Computed values

compound & case & theory & remark & ⁷¹Ga quadrupolar coupling constant C_Q [MHz] \\
\hline
InGaZnO$_{4}$ in the amorphous state & Ga atom (bonded to 4 O; 2.36 Å from the defect) at an O vacancy (charge +2; the missing O was bonded to 1 In, 1 Ga and 2 Zn; nearest metals Zn at 1.9 Å, Ga at 2.4 Å, Zn at 2.5 Å, In at 2.6 Å and Ga at 3.4 Å) & LAK on r2SCAN geometries & such values missed their lab check; a learned potential made the glass; includes a lasting rearrangement of the glass & 18.3 \\